Simulation summary

Calculations on the (110) surface of Ta3WMo2 (P4/mmm) (9.0 Å film) with PBEsol yield a N(E) within ~0.2 eV of EF of 0.860 states/eV per atom. Calculations on boron replacing zinc in Mg<sub>5</sub>ZnO<sub>6</sub> (R32) (1 out of 4) with AM05 (remark: doubtful: it includes the strain energy of another functional's geometry) yield a substitutional energy of 1.42 eV. With DD-r²SCANH, we obtain for Sr substituting for Ca in CaTiF6 (C2/m) (1 in 4) (remark: doubtful: the cells may differ in a second way, such as a distortion that only some of them made, so their differences needn't come from the stated change) a calculated largest Eg near the Fermi energy of 11.15 eV and a calculated highest occupied to lowest unoccupied eigenvalue gap of 11.15 eV. Calculations on a tetragonal Co3Ir2(110) slab (I4/mmm, No. 139) (t_film = 7.5 Å) with GAM yield a calculated bandgap of 0.00 eV. With PBEsol, we obtain for a neutral In vacancy (site 2 of 3) in In5Sn3 (P4/mmm) (32-atom cell) (remark: doubtful) a N(E) within ~0.4 eV of EF of 0.473 states/eV per atom. With PBEsol, we obtain for a tetragonal InAu2Zr3(101) slab (P4/mmm, No. 123) (t_film = 12.0 Å) a surface energy per unit area of 1.79 J/m². Calculations on tetragonal Sn2Co (I4/mcm, No. 140) with vdW-DF2 yield a N(E) within ~0.4 eV of EF of 0.569 states/eV per atom. With HSE06, we obtain for tin at the silicon position (Sn(Si)) (4-fold site) in tetragonal Pt2ScSi2 (P4/nmm, No. 129) (1/16 substitution) a substitutional energy of 1.10 eV. Calculations on a monoclinic TaCoBaO5(010) slab (C2/c, No. 15) (t_film = 9.5 Å) with HSE06 yield a surface energy per unit area of 1.52 J/m². With v2-sregTM, we obtain for rhombohedral AlTi (R-3m, No. 166) a N(E) within ~0.2 eV of EF of 1.111 states/eV per atom and an average Fermi velocity of 3.078 10⁵ m/s. With MACE-MPA-0 (machine-learned potential), we obtain for bismuth at the silicon position (Bi(Si)) (next to 1 Ge, 4 Si and 5 W) in orthorhombic W3GeSi5 (Fmm2, No. 42) (1/15 substitution) a substitutional energy of 4.40 eV. With r2SCAN, we obtain for a tetragonal VN(110) slab (I4_1md, No. 109) (t_film = 7.5 Å) an average nearest-neighbor distance of 1.996 Å, a slab thickness between the outermost nuclei of 6.612 Å and a minimum atomic pair distance r_min of 1.931 Å. Calculations on an orthorhombic Ag2SiTe3(010) slab (Cmc2_1, No. 36) (t_film = 7.6 Å) with r2SCAN yield an ionisation energy of 5.36 eV. With PBEsol+SOC, we obtain for a rhombohedral Co3Rh2(10-11) slab (R-3m, No. 166) (t_film = 4.5 Å) a workfunction of 4.81 eV. Calculations on rhombohedral Pb2ScNaO6 (R3, No. 146) with HSE06 yield a calculated largest Eg near the Fermi energy of 2.072 eV and a calculated highest occupied to lowest unoccupied eigenvalue gap of 2.072 eV. With TASK, we obtain for copper at the gold position (Cu(Au)) in trigonal AuPd2Se3 (P-3m1, No. 164) (1/6 substitution) a N(E) within ~0.4 eV of EF of 0.320 states/eV per atom.